scalar-relativistic LDA run on an isolated pair of neutral Se and Br atoms, lowest electronic state found, relative to the separate atoms (remark: not checked against measurements) finished: E_int at R = 0.3 Å = 7691.1 eV, E_int at R = 0.35 Å = 5156.5 eV, E_int at R = 0.4 Å = 3602.2 eV, E_int at R = 0.45 Å = 2564.8 eV, E_int at R = 0.5 Å = 1879.0 eV, E_int at R = 0.6 Å = 1068.3 eV